Simulation summary

* LaCuSi (space group P63/mmc): r²SCAN formation energy from the elements -0.7 eV per atom
* Sn3CuRu2Nb3 (space group Imm2, no. 44): r²SCAN formation energy from the elements -0.2 eV per atom
* HfNF (space group Fddd, no. 70): r²SCAN formation energy from the elements -2.8 eV per atom
* Rh3Si2Te4 (space group P2_1/c, no. 14): r2SCAN+rVV10 formation energy from the elements -0.5 eV per atom
* GaScLa (space group I4/mmm, no. 139): GGA-PBE formation energy from the elements -0.5 eV per atom
* Rb2SrBr4 (space group C2): r²SCAN formation energy from the elements -2.2 eV per atom
* Ta2Ba5Sb2O15 (space group P-3m1, no. 164): r²SCAN formation energy from the elements -2.8 eV per atom
* IrBa (space group P6_3/mmc, no. 194): GGA-PBE formation energy from the elements -0.2 eV per atom
* ThPbI6 (space group P-31c, no. 163): r2SCAN+rVV10 formation energy from the elements -1.1 eV per atom
* Ni12RaB6 (space group R-3m, no. 166): r²SCAN formation energy from the elements -0.3 eV per atom
* Hg3PCl3 (space group P-3m1, no. 164): r2SCAN+rVV10 formation energy from the elements -0.6 eV per atom
* BeIr2B2 (space group I4/mmm, no. 139): GGA-PBE formation energy from the elements -0.4 eV per atom